## Ti2CuRuNi2Al2 [P4mm, tetragonal], 2 + 2 superlattice
DFT-PBE results
E_form: -0.50 eV per atom

## MoSTe, sheet
DFT-r2SCAN results
remark: doubtful: it includes the strain energy of another functional's geometry
E_form: -0.57 eV per atom